Calculated properties

compound, symmetry, theory, result
K2OsO2(OH)4, "I4/mmm, no. 139", DFT (r2SCAN), "electrons per atom (filled shells, K 3p) 6.0; band centre from the valence band top (filled shells, K 3p) -12.82 eV; electrons per atom (filled shells, Os 5d) 5.1; band centre from the valence band top (filled shells, Os 5d) -5.73 eV; electrons per atom (filled shells, O 2p) 5.0; band centre from the valence band top (filled shells, O 2p) -4.07 eV"
C13H15NO4, P-1, r2SCAN+rVV10, "electrons per atom (filled shells, C 2p) 2.7; band centre from the valence band top (filled shells, C 2p) -5.51 eV; electrons per atom (filled shells, H 1s) 0.6; band centre from the valence band top (filled shells, H 1s) -5.68 eV; electrons per atom (filled shells, O 2p) 4.2; band centre from the valence band top (filled shells, O 2p) -4.95 eV"
La2Co4Ge3P, "P4mm, no. 99", DFT (r2SCAN), "electrons per atom (filled shells, La 5d) 2.3; band centre from the Fermi level (filled shells, La 5d) -2.84 eV; electrons per atom (filled shells, La 4f) 0.2; band centre from the Fermi level (filled shells, La 4f) -1.90 eV; electrons per atom (filled shells, Co 3d) 7.9; band centre from the Fermi level (filled shells, Co 3d) -1.81 eV"
MgTi2NiPt2Zn2, "P-4m2, no. 115", DFT (r2SCAN), "electrons per atom (filled shells, Zn 3d) 10; band centre from the Fermi level (filled shells, Zn 3d) -7.40 eV"
KHgScF6, P-31c, DFT (r2SCAN), "electrons per atom (filled shells, F 2p) 5.7; band centre from the valence band top (filled shells, F 2p) -1.83 eV"
La3SnGe, "Fmmm, no. 69", DFT (r2SCAN), "electrons per atom (filled shells, La 5d) 2.1; band centre from the Fermi level (filled shells, La 5d) -1.85 eV; electrons per atom (filled shells, La 4f) 0.2; band centre from the Fermi level (filled shells, La 4f) -1.21 eV; electrons per atom (filled shells, Sn 5s) 1.4; band centre from the Fermi level (filled shells, Sn 5s) -7.34 eV"
C14H12Co3N2O12, "P-1, no. 2", r2SCAN+rVV10, "electrons per atom (filled shells, N 2p) 3.3; band centre from the valence band top (filled shells, N 2p) -5.45 eV; electrons per atom (filled shells, H 1s) 0.5; band centre from the valence band top (filled shells, H 1s) -7.45 eV; electrons per atom (filled shells, Co 3d) 7.2; band centre from the valence band top (filled shells, Co 3d) -1.89 eV"
CsCdZnCl5, "C2/c, no. 15", r2SCAN+rVV10, "electrons per atom (filled shells, Cl 3p) 5.7; band centre from the valence band top (filled shells, Cl 3p) -1.14 eV"